Calculated properties

Q: What does r2SCAN meta-GGA give for an O atom (bonded to 2 In and 1 Ga; to 2 In, 1 Ga and 1 Zn without the defect; 2.92 Å from the defect) at an O vacancy (charge 0; the missing O was bonded to 3 In; nearest metals In at 1.7 Å, In at 2.1 Å, In at 2.4 Å, Ga at 2.9 Å and Ga at 3.5 Å) in amorphous InGaZnO4 (cooled at 3 K/ps) (remark: not checked against measurements; a learned potential made the glass; with the core hole its sign may differ)?
A: The initial-state O 1s binding-energy shift (relative to its element's mean in the defect-free film) is -0.10 eV and the initial-state O 1s binding-energy shift (relative to the same atom without the defect) is 0.00 eV.